Formula, Symmetry, Case, Method, Result
beta-cristobalite SiO2, I-42d, "+1.5% biaxial strain in the (001) plane, other dimensions held", Vashishta (force field), energy relative to the unstrained structure 1.048 meV/atom; avg. in-plane stress (+ = tension) 0.758 GPa
3C-SiC, -, +2% biaxial strain in the (001) plane, PBE+D3(BJ), energy relative to the unstrained structure 10.69 meV/atom; avg. in-plane stress (+ = tension) 8.095 GPa
PdCoFe₂, "P4/mmm, no. 123", -4.5% biaxial strain in the (001) plane, PET-OMat-S (machine-learned potential), energy relative to the unstrained structure 15.06 meV/atom; avg. in-plane stress (+ = tension) -3.974 GPa
Mo₂W, "Fmmm, no. 69", "+2% biaxial strain in the (100) plane, other dimensions held", CHGNet 0.3.0 (machine-learned potential), energy relative to the unstrained structure 24.71 meV/atom; avg. in-plane stress (+ = tension) 10.85 GPa
Li2O, Fm-3m, +2.4% biaxial strain in the (001) plane, DFT (PBEsol), energy relative to the unstrained structure 6.226 meV/atom; avg. in-plane stress (+ = tension) 4.998 GPa
ZnTlY₃P₄, "P4̄3m, no. 215", -1.6% biaxial strain in the (001) plane, PET-OMAD-S (machine-learned potential), energy relative to the unstrained structure 2.878 meV/atom; avg. in-plane stress (+ = tension) -0.996 GPa
CSi3, P-4m2, +0.75% shear strain between [100] and [001], PET-MAD-S 1.6 (machine-learned potential), energy relative to the unstrained structure 0.328 meV/atom; tangential stress 0.895 GPa
NaLiNb2O6, R3, +3.6% biaxial strain in the (0001) plane, PET-MAD-S 1.6 (machine-learned potential), energy relative to the unstrained structure 17.28 meV/atom; avg. in-plane stress (+ = tension) 6.277 GPa